| Compound | Space group | Functional | Volume [Å³ per atom] |
|---|---|---|---|
| InGa2Al2Sb5 | R3m | GGA-PBEsol | 30.1 |